Task: estimate the SevenNet-0 (machine-learned potential) result for Fe3CoNi (P4mm).
Answer: volume 11.5 Å³ per atom

Q: What does r²SCAN+D3(BJ)-ATM give for BeZn3S2Se2 (R3m)?
A: The volume is 19.5 Å³ per atom.

Q: What does MACE-MPA-0 (machine-learned potential) give for LiRuO3 (C2/m)?
A: The volume is 10.9 Å³ per atom.

Task: estimate the PET-OMAD-S (machine-learned potential) result for Hf2W2C3 (P-1).
Answer: volume 12.5 Å³ per atom

Q: What does DFT (r2SCAN) give for Pd2AuCu2 (Cmcm)?
A: The volume is 14.1 Å³ per atom.

Task: estimate the r²SCAN+D4 result for Na2HOBr (P2_1/m).
Answer: volume 16.4 Å³ per atom

Task: estimate the DFT (r2SCAN) result for MgPt5Al2 (I4/mmm).
Answer: volume 14.8 Å³ per atom

Task: estimate the PBEsol+D3 result for chalcopyrite CdSnP2.
Answer: volume 24.4 Å³ per atom

Task: estimate the DFT (PBEsol) result for Ir4Rh4Ni (I4/mmm).
Answer: volume 13.4 Å³ per atom

Task: estimate the BEEF-vdW result for TaGe (F-43m).
Answer: volume 25.3 Å³ per atom

Q: What does SevenNet-l3i5 (machine-learned potential) give for SrV3O8 (C2/m)?
A: The volume is 15.0 Å³ per atom.

Task: estimate the r²SCAN+rVV10 result for IrCo (P-6m2).
Answer: volume 12.8 Å³ per atom

Q: What does MACE-MPA-0 (machine-learned potential) give for Ba2MgN6Ge6O6 (R-3)?
A: The volume is 15.6 Å³ per atom.

Task: estimate the DFT (PBEsol) result for TiRu2Ge (Fm-3m).
Answer: volume 13.6 Å³ per atom

Task: estimate the SevenNet-0 (machine-learned potential) result for Y4ON (F222).
Answer: volume 20.3 Å³ per atom

Q: What does DFT (LDA) give for ZrSnSiGeO8 (I-4m2)?
A: The volume is 11.0 Å³ per atom.